Calculated properties

Q: What does rVV10 give for Ag2 Cu1 Sn1 in I4̄m2, #119?
A: The volume is 18.4 Å³/atom.

Task: estimate the rVV10 result for C3 Ge2 in R3m, #160 (at a pressure of 8 GPa).
Answer: change in volume -6.945 %

Q: What does LDA give for Al2 B3 N2 P3 in Cm, #8 (uniaxially strained by -1.5% along [010])?
A: The longest distance from N to its first shell of neighbours is 1.923 Å and the mean transverse strain is 0.277 %.

Task: estimate the PBEsol result for Nb1 O6 Pb2 Sc1 in P4/mmm, #123 (cell parameters taken from Ba₂ScNbO₆).
Answer: mean distance to the nearest neighbour 2.159 Å and mean distance from the Pb site to its 12 nearest neighbours 2.912 Å

Q: What does r²SCAN give for ordered Ga₀.₅Al₀.₅As in Cm, #8 (under biaxial strain of +2% in the (001) plane)?
A: The longest distance from Al to its first shell of neighbours is 2.490 Å and the strain normal to the (001) plane is -1.441 %.

Task: estimate the PBE result for Ag1 Co2 Ni1 in P4mm, #99.
Answer: net moment 0.96 μB/atom

Q: What does PBEsol give for Ba2 O6 Sn1 Ti1 in Fm3̄m, #225?
A: The volume is 13.3 Å³/atom.

Task: estimate the LDA result for CdHgS2 in R-3m.
Answer: lattice constant a 3.803 Å, lattice constant c 18.62 Å, density 8.059 g/cm³ and mean distance to the nearest neighbour 2.677 Å

Task: estimate the PET-OMat-S (machine-learned potential) result for L12 Au₃Ni in Pm3̄m, #221 (at a pressure of 8 GPa).
Answer: lowest optical phonon at the zone centre (negative if imaginary) 91.96 cm⁻¹

Q: What does rigid-ion Morse (force field) give for cubic BaTiO₃ (under biaxial strain of -1% in the (111) plane)?
A: The energy relative to the unstrained cell is 3.115 meV/atom and the mean in-plane stress, positive in tension is -3.963 GPa.

Task: estimate the r²SCAN result for Co1 Ni2 Si6 in Immm, #71.
Answer: density of states within about 0.2 eV of the Fermi level 0.122 states/eV per atom

Q: What does PBE+D4 give for Al3 Ga1 O12 Zn6 in Cm, #8 (uniaxially strained by +2% along [001])?
A: The theoretical band gap is 1.42 eV.

Task: estimate the PBE+D4 result for KLiSe in P4/nmm (+1.6% uniaxial strain along [100]).
Answer: lowest optical phonon at the zone centre (negative if imaginary) 90.67 cm⁻¹, mean electronic relative permittivity 4.046 and long-wavelength refractive index (mean over directions) 2.012

Q: What does rigid-ion Morse (force field) give for O6 Si2 Zr1 in C222, #21 (under biaxial strain of +3% in the (001) plane)?
A: The volume is 18.0 Å³/atom.

Q: What does PBE give for Si2CGe in Cm?
A: The density of states within about 0.2 eV of the Fermi level is 0.112 states/eV per atom.

Task: estimate the AM05 result for Ag3 Co3 Fe2 in P4mm, #99.
Answer: density of states within about 0.2 eV of the Fermi level 0.819 states/eV per atom and largest spin moment on one atom 2.941 μB